isolated Co atom adsorbed on Ir(111) covered by two pseudomorphic Cu overlayers
functional: transition-state theory on PBEsol with r2SCAN+rVV10's prefactor
remark: not checked against measurements; the added element's arrangement is assumed; the prefactor is assumed, and may be tenfold off; only a scale, as the barrier is under 3 kT
site-exchange rate per path with a top-layer atom, 25 °C: 3.8e+11 s⁻¹
site-exchange rate per path with a top-layer atom, 100 °C: 6.3e+11 s⁻¹
site-exchange rate per path with a top-layer atom, 250 °C: 1.1e+12 s⁻¹
site-exchange rate per path with a top-layer atom, 400 °C: 1.5e+12 s⁻¹

Mo1 Si2 (I4/mmm), Si_Mo-V_Mo pair
functional: PBEsol + transition-state theory with r2SCAN vibrations
remark: the same calculation in r2SCAN missed its lab check on diffusion in compounds; a lower path may exist
base-10 logarithm of the c-axis defect diffusivity in cm²/s at 300 °C: -56.0

rhombohedral InGaZnO4 (R3m) with Pb substituting for 11.1% of the In (1.4×10²¹ dopants per cm³), Ga and Zn separated into different layers, periodic neutral dopants, undoped r2SCAN lattice parameters, site sym. m
functional: r²SCAN
remark: not checked against measurements
net magnetic moment per dopant: 0.93 μ_B

β-Si3N4, defect pair of a Si antisite on the N site and a Mg atom occupying a Si lattice site, N site in a shell of 3 Si, mean radius 1.73 Å, charge states 0 and -1 with net moments of 1 μB and 0 μB respectively, the 0 state being metastable
functional: r²SCAN
remark: it has rearranged away from the named sites; such values missed their lab check
ΔE_rel at q = 0, initial geometry q = -1: 1.03 eV
electron–phonon coupling strength (Huang–Rhys factor) in charge state 0, from the geometry of charge state -1: 29
effective phonon frequency ħΩ for charge state 0 in the 0/-1 configuration coordinate diagram: 30 meV
ΔE_rel at q = -1, initial geometry q = 0: 0.98 eV
electron–phonon coupling strength (Huang–Rhys factor) in charge state -1, from the geometry of charge state 0: 26
effective phonon frequency ħΩ for charge state -1 in the 0/-1 configuration coordinate diagram: 31 meV

the gas-phase reaction CoCp(CO)2 + SiH(OSiH3)3 → CoH(CO)2 + Si(OSiH3)3(cyclo[CHCHCHCHCH]), second reactant: a molecular model of a hydride; surface modeled: silica
functional: r2SCAN-D4//ωB97X-D3(BJ)
remark: not checked against measurements; the saddle lies below the separated products
activation enthalpy ΔH‡ at 298 K for the triplet pathway from isolated reactants: 168.9 kJ/mol

uncovered (100) face of Si0.5Ge0.5, reconstructed into asymmetric dimers with primitive (2×2) periodicity, O atom (bonded to C, and to Si of the surface) of intact adsorbed acetylacetone (enol), adsorbed at an areal density of 0.82/nm²
functional: r2SCAN on r2SCAN+rVV10 geometries
remark: one random arrangement of the alloy
ground-state QTAIM charge of O: -1.40 e
q_Bader(O) with the core hole (hole charge included): -0.83 e
extra electrons in the adsorbate's Bader volumes with the core hole relative to the ground state (overestimate of charge transfer): 0.25

ferroelectric orthorhombic HfO2, defect pair of a Sr atom occupying a Hf lattice site and a Sr atom occupying a Hf lattice site, charge -1, spin 1/2, about C1 symmetry, nucleus: Hf with 7 O at 2.01 to 2.29 Å, 2.09 Å from the atom with the most spin
functional: HSE06
remark: the electron may be partly the host's own
Voronoi spin population of the atom: -0.011 electrons
integrated s spin density inside the atomic PAW sphere: -0.001 electrons
net p-electron spin within the atom's projector augmented-wave sphere: -0.001 electrons
atomic d spin population ρd (PAW sphere): -0.010 electrons

w-Al0.86B0.14N(0001) capacitor (Rh(111) electrodes, shorted, V = 0), 8 cation layers thick, ordered alloy with minority cations in zigzag chains, fcc Rh strained to match the film, abrupt interfaces, single domain
functional: HSE06 band edges on the r2SCAN+rVV10 line-up
remark: this method missed its lab check
electron Schottky barrier height with polarization pointing away from the interface: 3.85 eV
Φn (P pointing toward the interface): 2.94 eV
hole Schottky barrier height with polarization pointing away from the interface: 1.97 eV
hole barrier height for polarization directed toward the interface: 2.88 eV

aq. Br2 oxidation of Cd(OH)(H2O)2-TeH (Cd-Te bond, CdTe cluster model), 3 extra explicit H2O, [etchant] = 1 M, multistep oxidation pathway
functional: PBE0-D3(BJ)/SMD//B3LYP-D4
remark: this method missed its lab check; no saddle was found, so a constrained structure stands in for it; a structure keeps a stray imaginary mode; includes the metal's uptake of water; the metal may hold too few waters
ΔG‡(TS1) vs. separated reactants (Te–Br formation, 25 °C): 3.8 kJ/mol
Gibbs energy of the third activated complex (Te-Br bond forming) minus the summed Gibbs energies of the individual reactants at 25 °C: -116.0 kJ/mol

clean wurtzite ZnO(10-10), ordered monolayer of the phosphonic acid C11H25O3P (R-PO(OH)2 → RPO3H* + H*, R = undecyl, H* on a surface anion)
functional: r2SCAN+rVV10 on rev-vdW-DF2 geometries
remark: not checked against measurements; a small difference, which magnifies errors; at one density or more, a proton has passed between the heads, so the equation gives their average form
differential reaction energy per molecule from 2.98 to 3.98 molecules/nm² (negative = favorable): -3.2 eV

diamond cubic Si, defect pair of N at an interstitial site and substitutional C, total spin moment of 1 μB in the 0 charge state and 0 μB in the -1 charge state
functional: r²SCAN
remark: such energies were too low in their lab check
vertical photoionization energy for electron emission from charge state -1: 0.20 eV
vertical emission energy for radiative capture of a hole by the defect in charge state -1: 0.57 eV

3C-SiC (F-43m), Mn atom occupying a Si lattice site, 3C polytype, charge state -1, S = 2, approximately Cs symmetry
functional: DD-PBE0 on HSE06 geometries
net spin magnetization summed over all C sites: 0.05 electrons
net spin magnetization summed over all Mn sites: 3.63 electrons
net spin magnetization summed over all Si sites: 0.32 electrons

amorphous SiO2 with 4.1 Si-CH3 per nm², one impact of a neutral 25 eV Xe atom, incident along the normal, on a line that passes 0.98 Å from H 1.2 Å above the top and 1.54 Å from H 1.4 Å above the top, slab at 0 K, at the moment of the greatest force on the projectile
functional: PBEsol on r2SCAN geometries
remark: not checked against measurements; one trajectory, not a mean; a learned potential made the glass
potential energy V (zero for the slab at rest with the projectile far away): 5.88 eV

a single Cr adatom at a close-packed step of Au(100)
functional: GGA-PBEsol
remark: the same calculation in r2SCAN+rVV10 missed its lab check on barriers
hop barrier on the terrace at the top of the step: 0.787 eV
step-edge diffusion barrier (hopping along the step's foot): 0.500 eV
activation energy for hopping down over the step edge, starting at the upper edge: 1.013 eV
Schwoebel barrier for hopping over the step edge (descent saddle less terrace saddle): 0.252 eV
step-down diffusion barrier via atomic exchange, relative to the upper-edge site: 0.370 eV
Ehrlich–Schwoebel barrier for exchange (step-descent saddle energy minus terrace saddle energy): -0.391 eV

H-covered InN(0001), reaction H* + H* → H2(g) (recombinative desorption) at two neighbouring top atoms (In-H and In-H), H on three top atoms in four, 1.30 nm² cell
functional: transition-state theory on rev-vdW-DF2//r2SCAN+rVV10
remark: r2SCAN+rVV10 missed its lab check on barriers
log10 of the rate constant in s⁻¹ at 400 °C: 5.6
log10 of the rate constant in s⁻¹ at 550 °C: 7.0
log10 of the rate constant in s⁻¹ at 700 °C: 7.9

gaseous MnCp(CO)(NCMe)⁻, quartet, rearranged, anion of: (acetonitrile)(carbonyl)(cyclopentadienyl)manganese
functional: PBE0-D3(BJ)//ωB97X-D3(BJ)
remark: a ground state's spin is unsure
ΔEel(quartet → doublet): 0.29 eV